According to PET-OMat-S (machine-learned potential), tetragonal C$_{2}$Co$_{3}$Mg$_{2}$Ni$_{3}$ [P$\bar{4}$m2] has a formation energy of -0.12 eV atom⁻¹.
At the DFT (PBE) level, tetragonal Ag$_{2}$In$_{4}$Sn [I4mm] (remark: doubtful: it includes the strain energy of another functional's geometry) shows a formation energy of 0.05 eV atom⁻¹.
According to DFT (PBEsol), cubic ClNaO$_{6}$Sr$_{2}$ [Fm$\bar{3}$m] (remark: doubtful) has a formation energy of -1.42 eV atom⁻¹.
According to r2SCAN meta-GGA, hexagonal SSn [P6$_{3}$/mmc] (remark: doubtful: it includes the strain energy of another functional's geometry) has a formation energy of -0.32 eV atom⁻¹. Measurements on SSn (Pnma) find a formation enthalpy of -100 kJ/mol (298 K).
According to r2SCAN+D3(BJ), monoclinic Re2SeTe3 [P21/m, #11] has a formation energy of -0.08 eV atom⁻¹.
According to DFT (PBEsol), Ca4SbNbS8 [C2/m] (remark: doubtful: it includes the strain energy of another functional's geometry) has a formation energy of -1.30 eV atom⁻¹.
According to PW91, trigonal CGe$_{2}$Si$_{2}$Zr [P3m1] (remark: doubtful: it includes the strain energy of another functional's geometry) has a formation energy of 0.16 eV atom⁻¹.
According to DFT (PBE), monoclinic HfSe$_{4}$V [P2$_{1}$/c] (remark: doubtful: it includes the strain energy of another functional's geometry) has a formation energy of -0.85 eV atom⁻¹.
At the rev-vdW-DF2 level, trigonal CNbSiSn [P3m1] shows a formation energy of 0.45 eV atom⁻¹.
According to PET-OMat-S (machine-learned potential), monoclinic AsGaInN [Pm] has a formation energy of -0.03 eV atom⁻¹.
At the PET-OMat-S (machine-learned potential) level, ZrSi4C5 [R3m] shows a formation energy of -0.10 eV atom⁻¹.
According to PBE+U, CoRu2P2O10 [P21/c] has a formation energy of -1.96 eV atom⁻¹.
At the PET-OMAD-S (machine-learned potential) level, tetragonal CsIn$_{4}$Se$_{3}$ [P4/mmm] shows a formation energy of -0.32 eV atom⁻¹.
At the DFT (PBEsol) level, tetragonal AgCuIn [I4mm] shows a formation energy of 0.03 eV atom⁻¹.
According to DFT-LDA, orthorhombic AlIn$_{3}$N$_{2}$P$_{2}$ [Ima2] (remark: doubtful: it includes the strain energy of another functional's geometry) has a formation energy of -0.33 eV atom⁻¹.
At the DFT (PBEsol) level, rhombohedral AgInLi$_{4}$Pb$_{2}$ [R$\bar{3}$m] shows a formation energy of -0.28 eV atom⁻¹.
At the DFT (PBE) level, hexagonal Ba$_{2}$S$_{3}$Zn [P$\bar{6}$] shows a formation energy of -1.36 eV atom⁻¹.
According to revPBE+SOC, trigonal Ge$_{2}$Si$_{3}$Sn [P3m1] has a formation energy of 0.11 eV atom⁻¹.
According to SCAN, orthorhombic MoO$_{9}$W$_{2}$ [Cmmm] (remark: doubtful: it includes the strain energy of another functional's geometry) has a formation energy of -2.17 eV atom⁻¹.
At the r2SCAN meta-GGA level, monoclinic ordered Sn$_{0.25}$Ge$_{0.75}$Te [Cm] (remark: doubtful: it includes the strain energy of another functional's geometry) shows a formation energy of -0.07 eV atom⁻¹.
At the DFT (PBE) level, orthorhombic ordered Ge$_{0.5}$Si$_{0.5}$O$_{2}$ [Cmmm] (remark: doubtful: it includes the strain energy of another functional's geometry) shows a formation energy of -2.07 eV atom⁻¹.
At the PBE+D3(BJ) level, HfSnS4 [C2/m] shows a formation energy of -1.07 eV atom⁻¹.
According to PET-MAD-S 1.6 (machine-learned potential), rhombohedral C$_{4}$PbSi$_{4}$Sn [R3m] (remark: doubtful: it includes the strain energy of another functional's geometry) has a formation energy of -0.09 eV atom⁻¹.
According to DFT (PBEsol), cubic BiCa$_{6}$N$_{2}$Sn [Fm$\bar{3}$m] has a formation energy of -1.00 eV atom⁻¹.